With B3LYP, we obtain for tetragonal Ba9 Ca1 O40 W10 (space group I$\bar{4}$, #82) (treated as non-magnetic) a heat of formation of -2.90 eV/atom.